Computed values

| crystal | space group | theory | remark | energy of mixing from SrIrIn2 and SrCoIn2 in the Cmcm structure [meV/atom] |
|---|---|---|---|---|
| Sr2CoIrIn4 | Amm2 | rev-vdW-DF2 | doubtful: it includes the strain energy of another functional's geometry | 4.894 |